Crystal; Symmetry; Case; Theory; Ionisation energy [eV]
Zr2N2O(101); I4/mmm; 3.8 Å slab; r2SCAN+D3(BJ)-ATM+SOC; 5.31